First-principles data

When the band of the skeletal bend at C bonded to three C (mixed with the skeletal bend at CH bonded to two C and Ir; skeletal bend at CH bonded to two C and Pt; one mode per cell) at the reacting site after the step Pt(MeCp)Me3 → Pt(MeCp)Me2* + Me* on clean (111) surface of iridium (1.0 nm² per periodic cell) is calculated with DFT-PBEsol (remark: such values missed their lab check in r2SCAN+rVV10; other bonds also changed, which the equation doesn't show; the product may have lower forms), the harmonic wavenumber is 364 cm-1. We ran hybrid DFT (HSE06) on N at an O vacancy near the interface of La-doped HfO2/SiO2 on Si(001) (at 0.2 Å from interface 2 into a-HfO2 (first SiO2/a-HfO2 interface)) (remark: one site in one model; includes a wider rearrangement of the stack; a lower structure may be missing; not checked against measurements) and found that its passivation reaction energy (negative if exothermic) exchanging atoms with N2 molecules (Fermi level at mid-gap of Si) is 0.92 eV and its passivation reaction energy (negative if exothermic) from NH3, releasing 3/2 H2 (Fermi level at mid-gap of Si) is 2.04 eV. We ran DFT (r2SCAN) on interstitial H near the interface of Si3N4 on GaN(1-100) (3.4 Å into the amorphous Si3N4 from interface 2, bonded to 1 N at charge +1, bonded to 1 Si at charge -1) (remark: one site in one model; a metastable level in HSE06; the H stays a proton, with its electrons on the stack's own atoms; the same calculation in HSE06 missed its lab check) and found that its transition level above valence band of GaN (0/-1) is 1.19 eV. We ran r²SCAN molecular dynamics on one impact of a neutral 25 eV Ne atom on unsupported monolayer h-BN (θ = 0°, impact point 0.1 Å from the uppermost B atom, impact parameter 0.10 Å to a top-level B and 1.38 Å to a top-level N, T_s = 0 K, depth positive below the highest host atom, negative above) (remark: one trajectory, not a mean) and found that its kinetic energy of the projectile (at 49.7 fs) is 1.76 eV. We ran r²SCAN+rVV10 on the etch step (*O)2SiF(OH) + HF(g) + H2O(g) → (*O)2SiF2 + H2O(g) + H2O(g) (HF replacing OH, with H2O as the proton's relay) on (0001)-oriented α-quartz (SiO2) with 9.7 × 10¹⁴ geminal surface hydroxyls per cm² (A_cell = 1.44 nm²) and found that its zero-point correction to the activation barrier (from the adsorbed state) is -0.03 eV, its zero-point correction to the transition-state energy (relative to the separated reactants) is 0.16 eV, its zero-point correction to the co-adsorption energy of both molecules before reaction is 0.19 eV and its zero-point correction to the reaction energy (from the separated reactants to the separated products) is 0.00 eV. We ran r²SCAN+rVV10 on a molybdenum dopant on a zinc site in ZnTe (zinc telluride) (remark: this charge state isn't settled) and found that its distance from the Mo atom to its nearest neighbour, Zn (charge -2) is 2.62 Å and its displacement of the Mo atom from the lattice site (charge -2) is 2.66 Å. When an osmium dopant on an indium site in InP (indium phosphide) (total spin moment of 0 μB in the +1 charge state and 1 μB in the 0 charge state) is calculated with HISS (remark: such values missed their lab check), the vertical emission energy if radiative (electron capture at charge +1) is 0.41 eV, the vertical photoionization energy (electron release from charge 0) is 0.83 eV, the vertical emission energy if radiative (hole capture at charge 0) is 0.90 eV and the vertical photoionization energy (hole release from charge +1) is 1.31 eV. When O vacancy with added H near the amorphous ZrO2/amorphous SiO2 interface (0.3 Å from interface 1 on the amorphous ZrO2 side) is calculated with hybrid DFT (HSE06) (remark: one site in one model; a metastable level; includes a wider rearrangement of the stack; its depth differs with its charge; this method missed its lab check), the transition level above valence band of amorphous ZrO2 (0/-1) is 3.43 eV. When the GeH3 + OH abstraction channel of the gas-phase O + GeH4 reaction is calculated with CCSD(T)//ωB97X-D3(BJ) (remark: the same calculation in ωB97M-V missed its lab check on activation energies; its basis overbinds saddles with such heavy atoms, so the barrier is probably too low), the activation enthalpy at 298 K (from separated reactants, triplet path) is 11.4 kJ/mol. When a Ga atom (bonded to 4 O; 3.67 Å from the defect) at interstitial H (charge -1; as H on metal; nearest metals Ga at 1.5 Å, In at 2.7 Å, Ga at 2.8 Å, Ga at 3.5 Å and Ga at 3.6 Å) in amorphous In-Ga-O with In:Ga = 1:2 is calculated with HSE06 on r²SCAN geometries (remark: such values missed their lab check; a learned potential made the glass; usually not the lowest form at this charge; includes a lasting rearrangement of the glass), the quadrupole coupling C_Q of ⁷¹Ga is -15.0 MHz. When a cadmium dopant on a zirconium site in monoclinic zirconium dioxide (space group P21/c) (charge -1, spin 1/2, about C1 symmetry, nucleus: O with 3 Zr at 2.14 to 2.24 Å and 1 Cd at 2.34 Å, 2.68 Å from the atom with the most spin) is calculated with hybrid DFT (HSE06) (remark: this charge is never the stable one), the net p spin on the atom (in its PAW sphere) is 0.028 electrons. We ran r²SCAN with half a core hole on an O atom (of a hydroxyl; neighbours In at 2.16 Å (which has 5 O), In at 2.36 Å (7 O), In at 2.47 Å (6 O); H at 0.979 Å; 0.98 Å from the defect) at interstitial H (charge +1; as a hydroxyl; nearest metals In at 2.7 Å, In at 2.7 Å, In at 2.8 Å, In at 2.9 Å and In at 3.0 Å) in amorphous In-Ga oxide (In:Ga = 3:1) (1 eV broadening, energy scale calibrated to ZnO's measured peak) (remark: such values missed their lab check; a learned potential made the glass; includes a lasting rearrangement of the glass) and found that its onset of the O K-edge absorption (where the cross-section reaches 0.25 Mb) is 533.34 eV, its centroid of the O K-edge absorption (over 528 to 548 eV) is 539.66 eV, its peak energy of the O K-edge absorption (1st of 4 peaks) is 535.0 eV, its peak energy of the O K-edge absorption (2nd of 4 peaks) is 538.0 eV, its peak energy of the O K-edge absorption (3rd of 4 peaks) is 539.7 eV and its peak energy of the O K-edge absorption (4th of 4 peaks) is 546.1 eV. When a freestanding 1.02-nm-diameter nanowire oriented along the [100] direction of HfN (hafnium nitride) (space group Fm-3m) (32 atoms/cell, cell formula Hf16N16) is calculated with DFT (r2SCAN), the mean change in bond length on relaxing from the ideal cut is -0.9 % and the largest distance between nuclei across the wire is 9.3 Å. We ran r²SCAN+rVV10 with HSE06 band edges on an iron dopant on a bismuth site in rhombohedral bismuth telluride (using elemental reference phases for the atomic chemical potentials) (remark: not checked against measurements) and found that its formation energy with Fermi level in mid gap is 1.04 eV and its most stable charge with Fermi level in mid gap is -1 e. We ran r²SCAN+rVV10 on the ligand transfer F* + SOCl2 → Cl* + SOFCl, which hands Cl to a top Mg atom (originally bonded to 5 F) on MgF2(110) (1.58 nm² cell) and found that its Cl-Mg distance at the transition state (a bond that the reaction forms) is 2.62 Å, its S-F distance at the transition state (a bond that the reaction forms) is 2.04 Å, its S-Cl distance at the transition state (a bond that the reaction breaks) is 2.93 Å and its lower bound on the transition state's imaginary frequency is 71 cm-1. When the removal of one surface atom as NH3(g) on rearranged, otherwise clean β-Si3N4(0001) slab with HF adsorbed at an areal density of 4.7 nm⁻² (1.50 nm² slab cell) is calculated with r²SCAN+rVV10 (remark: not checked against measurements; a rebuilt layer, which a real surface needn't reach; an upper bound), the removal energy (at the easiest site found, with any ligands taken from the surface) is 6.20 eV.